DFT results

Compound & Symmetry & System & Functional & Theoretical minimum vertical band gap [eV] & lab value \\
\hline
3C-SiC & F-43m & -2.4% uniaxial strain along [001] & GW (G0W0@PBE) & 5.588 & unstrained SiC (cubic, F-43m): smallest direct gap 6.0 eV (300 K) \\
10H-zinc sulfide & P63mc & -1% uniaxial strain along [11-20] & LDA & 1.855 & unstrained ZnS (zincblende, F-43m): band gap 3.66 eV (300 K) \\